Calculated properties

crystal & system & functional & remark & result \\
\hline
antipolar o-Hf$_{0.5}$Zr$_{0.5}$O$_{2}$ (001) film (Pbca, freestanding, 6 cation layers thick) & indexed on a 10.0 × 5.2 × 5.1 Å cell, Hf and Zr in alternate planes, in-plane lattice relaxed, with areas as cut, bare & PBEsol on r2SCAN+rVV10 geometries & not checked against measurements & γ$_{surf}$ (mean of both faces) 1.77 J m-2; energy measured from that of the bulk P21/c monoclinic structure 523.7 meV per cation; energy of the parent bulk crystal relative to the bulk monoclinic (P21/c) phase 41.1 meV per cation; magnitude of the vacuum-level step across the film 0.00 eV \\
freestanding nanosheet of polar Pmn2_1-phase HfO$_{2}$ with (110) faces and 5 cation layers & indexed on a 3.4 × 5.1 × 3.8 Å cell, at +1.5% biaxial strain, bare & r2SCAN on r2SCAN+rVV10 geometries & not checked against measurements & γ$_{surf}$ (mean of both faces, relative to the equally strained crystal) 1.49 J m-2; energy above the unstrained bulk P21/c phase 585.4 meV per cation; energy of the equally strained parent crystal relative to the unstrained bulk monoclinic (P21/c) phase 137.5 meV per cation; magnitude of the vacuum-level step across the film 0.01 eV \\
a free-standing (111) film of 5 cation layers cut from polar orthorhombic (Pca21) ZrO2 & polar axis c, at +1.5% biaxial strain, with 1 × (OH⁻ added on the positive face and H⁺ added on the negative face) per 47 Å² cell & LDA on r2SCAN+rVV10 geometries & not checked against measurements & γ$_{surf}$ (mean of both faces, relative to the equally strained crystal and free H2O at 0 K) 1.18 J m-2; energy relative to the bulk monoclinic (P21/c) phase without strain and free H2O at 0 K 424.0 meV per cation; energy of the equally strained parent crystal relative to the unstrained bulk monoclinic (P21/c) phase 77.5 meV per cation; reaction energy relative to the bare film per pair of charges added to the surfaces, with uptake of H$_{2}$O (negative if favorable) -2.055 eV \\
isolated TiO$_{2}$(101) slab of 4 cation layers cleaved from bulk anatase (I41/amd) & 2×1 cell, with 5 H2O taken up on each face per 39 Å² cell & r2SCAN on r2SCAN+rVV10 geometries & the same calculation in r2SCAN+rVV10 missed its lab check & γ$_{surf}$ (mean of both faces, relative to the crystal and free H2O at 0 K) -0.93 J m-2; mean H$_{2}$O uptake energy per molecule, relative to the adsorbate-free film (negative if downhill) -0.772 eV \\